## (110) Ca1 N2 Sn1 surface (Pna2_1)
DFT-r2SCAN results
remark: may be polar
E_surf: 1.41 J m⁻²

## La3AgO (Cmcm), (001) surface
r2SCAN+rVV10 results
E_surf: 1.02 J m⁻²

## (11-24) Al1 Pt1 V1 surface (P6_3/mmc)
DFT-r2SCAN results
E_surf: 1.80 J m⁻²

## (001) La2 Si4 Zr3 surface (P2_1/c)
DFT-r2SCAN results
E_surf: 1.45 J m⁻²

## (10-12) Ho3 N2 surface (P-3m1)
DFT-r2SCAN results
E_surf: 1.15 J m⁻²

## (101) ordered AgIn0.5Al0.5Se2 surface (I-4)
DFT-r2SCAN results
E_surf: 0.35 J m⁻²

## (101) Be1 Cd1 Ge2 Sb4 surface (I-4)
DFT-r2SCAN results
remark: may be polar
E_surf: 0.62 J m⁻²

## (10-11) Ga1 Hf1 Ni1 surface (P-62m), spin-paired calculation
DFT-r2SCAN results
E_surf: 2.11 J m⁻²